First-principles data

r2SCAN run on S at the fcc Ir Σ9 (221)[11̄0] symmetric tilt GB, 1 solute atom per 0.89 nm² (remark: only its sign was checked against measurements) finished: Δ(2γ_int) per solute atom in the Rice-Wang model, solute at its most stable site on either fracture surface (negative = embrittling) = -3.60 eV, change in ideal work of separation per area, solute in its most stable free-surface site on either side = -0.65 J m⁻²
RPBE run on interstitial N at the coincidence interface of Si-terminated CoSi2(111) with Ta-terminated WC-type TaN(0001), one solute atom per 0.86 nm², matched at 7:12 surface cells, rotated by 10.9°, TaN strained by -2.2% and -2.2% (remark: the same calculation in r2SCAN missed its lab check; an idealized interface, with no sites tried inside the TaN; the conductor would break within itself first) finished: Rice-Wang ΔW_sep per solute, solute retained on the cleaved CoSi₂ surface (< 0 embrittling) = 1.25 eV
RPBE run on interstitial O at the coincidence interface of Pnma NiSi(010) with Ta-terminated WC-type TaN(0001), 1 solute per 1.42 nm², 5:19 surface unit cell match, twist angle 7.4°, TaN strain 3.5% and -3% (remark: the same calculation in r2SCAN missed its lab check; an idealized interface, with no sites tried inside the TaN; the conductor would break within itself first) finished: Rice-Wang ΔW_sep per solute, solute retained on the cleaved NiSi surface (< 0 embrittling) = -0.88 eV
RPBE run on interstitial B at the metastable form of the coincidence interface of Al-terminated θ-CuAl2(001) with Ta-terminated WC-type TaN(0001), 1 solute per 1.08 nm², 3:15 surface unit cell match, twist angle 15°, TaN strain 0.1% and -3.7% (remark: the same calculation in r2SCAN missed its lab check; an idealized interface, with no sites tried inside the TaN; the clean interface may be only metastable; the fracture surfaces are metastable; the conductor would break within itself first) finished: Rice-Wang ΔW_sep per solute, solute retained on the cleaved TaN surface (< 0 embrittling) = 0.19 eV
RPBE run on W substituting for Si at the (113) twin boundary in C54 TiSi2, one solute atom per 0.72 nm², with a the shortest axis and c the longest (remark: not checked against measurements; the fracture surfaces are metastable) finished: Δ(2γ_int) per solute atom in the Rice-Wang model, solute at its most stable site on either fracture surface (negative = embrittling) = 0.17 eV
r2SCAN run on hcp-Ru STGB (101̄3)[12̄10] with Cu solute, 1 solute atom per 0.67 nm² (remark: only its sign was checked against measurements; the host has moments that may be an artifact) finished: change in Griffith work of interfacial separation per solute atom (Rice-Wang, negative if embrittling), solute kept at the site where cleavage finds it = -0.58 eV, Δ(2γ_int), solute left at its as-cleaved site = -0.14 J m⁻²
RPBE run on P occupying an interfacial Ti site in the coherent C54 TiSi₂(001)/O-terminated α-quartz SiO₂(0001) heterostructure, 1 solute atom/0.59 nm², supercell matching 1:1 surface cells, rotation θ = 0.1°, ε(SiO₂) = -2.9%, -3.4%, with a < b < c (remark: the same calculation in r2SCAN missed its lab check; an idealized interface, with no sites tried inside the SiO2; the conductor would break within itself first; the fracture surfaces are metastable; the bare oxygen-rich face may have a lower form) finished: Rice-Wang ΔW_sep per solute, solute retained on the cleaved TiSi₂ surface (< 0 embrittling) = -3.03 eV
RPBE run on zirconium at the coincidence interface joining the (111) face of copper to the tantalum-terminated (0001) face of trigonal Ta₂N, 1 solute per 0.72 nm², 13:9 surface unit cell match, twist angle 13.9°, Ta₂N strain -1.2% and -1.2% (remark: the same calculation in r2SCAN missed its lab check; an idealized interface, with no sites tried inside the Ta2N; the conductor would break within itself first) finished: Rice-Wang strengthening energy per solute atom (positive = strengthening, negative = embrittling), solute remaining on the Cu surface = 0.42 eV
r2SCAN run on O at the coincidence interface of Rh(111) with N-terminated WC-type TaN(0001), one solute atom per 1.00 nm², matched at 16:13 surface cells, rotated by 13.9°, TaN strained by 1.5% and 1.5% (remark: this method missed its lab check; an idealized interface, with no sites tried inside the TaN; the fracture surfaces are metastable; the host has moments that may be an artifact) finished: Rice-Wang ΔW_sep per solute, solute retained on the cleaved TaN surface (< 0 embrittling) = -3.34 eV, ΔW_sep (solute on the TaN fracture surface) = -0.53 J m⁻²
PBEsol run on Mn on the Cu sublattice at the metastable structure of the Σ5 (310)[001] symmetric tilt boundary in θ-CuAl₂, 1 solute atom per 0.91 nm² (remark: not checked against measurements) finished: Δ(2γ_int) per solute atom in the Rice-Wang model, solute at its most stable site on either fracture surface (negative = embrittling) = 0.59 eV
RPBE run on S substituting for Ti at the coincidence interface of C54 TiSi2(001) with Ta-terminated WC-type TaN(0001), 1 solute atom/1.38 nm², supercell matching 7:19 surface cells, rotation θ = 4.2°, ε(TaN) = -1.2%, -1.8%, with a < b < c (remark: the same calculation in r2SCAN missed its lab check; an idealized interface, with no sites tried inside the TaN; the conductor would break within itself first) finished: Rice-Wang ΔW_sep per solute, solute retained on the cleaved TaN surface (< 0 embrittling) = -3.74 eV
PBEsol run on thorium segregated at the Ir(111)∥N-terminated wz-AlN(0001̄) coincidence interface, 1 solute per 0.77 nm², 4:3 surface unit cell match, twist angle 30°, AlN strain 1% and 1% (remark: the same calculation in r2SCAN missed its lab check; an idealized interface, with no sites tried inside the AlN) finished: Rice-Wang strengthening energy per solute atom (positive = strengthening, negative = embrittling), solute remaining on the Ir surface = -2.40 eV
RPBE run on F at the Rh(111)/TiN(001) coincidence interface, 1 solute per 1.00 nm², 16:11 surface unit cell match, twist angle 4.3°, TiN strain 2.4% and -0.8% (remark: the same calculation in r2SCAN missed its lab check; an idealized interface, with no sites tried inside the TiN) finished: Rice-Wang ΔW_sep per solute, solute retained on the cleaved TiN surface (< 0 embrittling) = -2.92 eV
RPBE run on S substituting for Al at the Σ3 (111)[1-10] symmetric tilt grain boundary in CsCl-type RuAl, one solute atom per 0.62 nm² (remark: not checked against measurements; the fracture surfaces are metastable) finished: change in Griffith work of interfacial separation per solute atom (Rice-Wang, negative if embrittling), solute kept at the site where cleavage finds it = -1.45 eV
RPBE run on B substituting for Si at the coincidence interface of C54 TiSi2(001) with Si-terminated 3C-SiC(111), 1 solute atom/0.59 nm², supercell matching 3:7 surface cells, rotation θ = 10.7°, ε(SiC) = 1.6%, 1%, with a < b < c (remark: the same calculation in r2SCAN missed its lab check; an idealized interface, with no sites tried inside the SiC) finished: Rice-Wang ΔW_sep per solute, solute retained on the cleaved TiSi₂ surface (< 0 embrittling) = -0.73 eV
r2SCAN run on S_Sc at the Al₃Sc(111)/α-quartz SiO₂(0001) coincidence interface with O-terminated SiO₂, 1 solute per 0.87 nm², 3:4 surface unit cell match, twist angle 30°, SiO₂ strain 1.7% and 1.7% (remark: this method missed its lab check; an idealized interface, with no sites tried inside the SiO2; the partner has distorted; a lower structure may exist; the conductor would break within itself first; the fracture surfaces are metastable; the bare oxygen-rich face may have a lower form) finished: Rice-Wang ΔW_sep per solute, solute retained on the cleaved Al₃Sc surface (< 0 embrittling) = -0.27 eV, ΔW_sep (solute on the Al₃Sc fracture surface) = -0.05 J m⁻²
r2SCAN run on S-doped Σ9 (221)[11̄0] symmetric tilt grain boundary in bcc Mo, 1 solute atom per 0.89 nm² (remark: only its sign was checked against measurements) finished: change in Griffith work of interfacial separation per solute atom (Rice-Wang, negative if embrittling), solute kept at the site where cleavage finds it = -1.83 eV, Δ(2γ_int), solute left at its as-cleaved site = -0.33 J m⁻²
RPBE run on Cl substituting for Mo at the coincidence interface of tetragonal MoSi2(110) with bcc Ta(110), 1.06 nm² of interface per solute atom, supercell with 3:7 surface cells, rotation angle 24.7°, in-plane strains in Ta of 1.4% and -3.1% (remark: the same calculation in r2SCAN missed its lab check; an idealized interface, with no sites tried inside the Ta; a lower, rearranged form isn't counted; the conductor would break within itself first) finished: Rice-Wang ΔW_sep per solute, solute retained on the cleaved MoSi₂ surface (< 0 embrittling) = -3.88 eV
RPBE run on Si substituting for Ru at the coincidence interface of RuAl(110) with Si-terminated 3C-SiC(111), 1 solute per 1.64 nm², 13:20 surface unit cell match, twist angle 16.1°, SiC strain 0.8% and -1.3% (remark: the same calculation in r2SCAN missed its lab check; an idealized interface, with no sites tried inside the SiC; includes a transfer of charge that parted faces wouldn't have) finished: Rice-Wang ΔW_sep per solute, solute retained on the cleaved SiC surface (< 0 embrittling) = -0.40 eV
r2SCAN run on P at the Σ11 (113)[1-10] symmetric tilt grain boundary in fcc Cu, one solute atom per 0.85 nm² (remark: only its sign was checked against measurements) finished: Δ(2γ_int) per solute atom in the Rice-Wang model, solute at its most stable site on either fracture surface (negative = embrittling) = -1.14 eV, change in ideal work of separation per area, solute in its most stable free-surface site on either side = -0.22 J m⁻²
r2SCAN run on Sc at the Al(111)/TiN(111) coincidence interface with Ti-terminated TiN, 1 solute per 0.90 nm², 13:12 surface unit cell match, twist angle 16.1°, TiN strain -1.7% and -1.7% (remark: this method missed its lab check; an idealized interface, with no sites tried inside the TiN; the fracture surfaces are metastable; the conductor would break within itself first) finished: Rice-Wang strengthening energy per solute atom (positive = strengthening, negative = embrittling), solute remaining on the Al surface = -0.48 eV, work of separation with solute minus that without, per area (solute on the Al side of the fracture) = -0.09 J m⁻²
r2SCAN run on Cl substituting for W at the tetragonal WSi₂(110)/Ta-terminated WC-type TaN(0001) coincidence interface, 1 solute per 0.71 nm², 4:9 surface unit cell match, twist angle 0.2°, TaN strain 3.1% and 2.3% (remark: this method missed its lab check; an idealized interface, with no sites tried inside the TaN; the host has moments that may be an artifact; the conductor would break within itself first) finished: Rice-Wang ΔW_sep per solute, solute retained on the cleaved TaN surface (< 0 embrittling) = -5.22 eV, ΔW_sep (solute on the TaN fracture surface) = -1.18 J m⁻²
r2SCAN run on oxygen incorporated interstitially at the coincidence phase boundary between (111)-oriented Al₃Sc and (0001)-oriented titanium, 0.87 nm² of interface per solute atom, supercell with 1:4 surface cells, rotation angle 0°, in-plane strains in Ti of -1.6% and -1.6% (remark: this method missed its lab check; an idealized interface, with no sites tried inside the Ti; the conductor would break within itself first) finished: Rice-Wang strengthening energy per solute atom (positive = strengthening, negative = embrittling), solute remaining on the Ti surface = -1.34 eV, work of separation with solute minus that without, per area (solute on the Ti side of the fracture) = -0.25 J m⁻²
r2SCAN run on Si substituting for Al at the Σ11 (113)[1-10] symmetric tilt grain boundary in L12 Al3Sc, one solute atom per 1.11 nm² (remark: not checked against measurements) finished: Δ(2γ_int) per solute atom in the Rice-Wang model, solute at its most stable site on either fracture surface (negative = embrittling) = -0.56 eV, change in ideal work of separation per area, solute in its most stable free-surface site on either side = -0.08 J m⁻², free-surface segregation energy ΔE_seg^FS in Al₃Sc, relative to the solute on a substitutional bulk site, for the most stable site on either fracture surface (negative = segregation favored) = -0.87 eV